Computed values

| compound | symmetry | system | method | calculated electronic band gap [eV] |
|---|---|---|---|---|
| MgSi | P-1 | (010) surface, 5.8 Å film | PBEsol | 0.00 |